Computed values

Formula, Symmetry, Case, Method, Remark, Result
LiCaGaN2, P21/c, electrons, HSE06 + SOC, -, "highest power factor over relaxation time (with a coefficient of at least 100 microvolt per K, 300 K) 2.2 ×10¹⁰ W/(m K² s); highest power factor over relaxation time (with a coefficient of at least 100 microvolt per K, 600 K) 29 ×10¹⁰ W/(m K² s)"
Al₃O₃N, R3̄m, temp. 300 K, r2SCAN, -, lattice thermal conductivity 42 W/(m K); isotopically pure lattice thermal conductivity 42 W/(m K); lattice thermal conductivity in 100 nm grains 21 W/(m K); lattice thermal diffusivity 15 mm²/s; isochoric heat capacity 2.89 MJ/(m³ K); heat capacity weighted anharmonic linewidth percent of frequency 0.64
UBr₂Cl₂, C2/m, -, r²SCAN+rVV10, -, mean phonon frequency (U) 101 cm-1; mean phonon frequency (Br) 100 cm-1; mean phonon frequency (Cl) 174 cm-1
Ba₃LaInO₆, R3̄c, -, r2SCAN, without LO-TO splitting, highest zone-center phonon frequency 513 cm⁻¹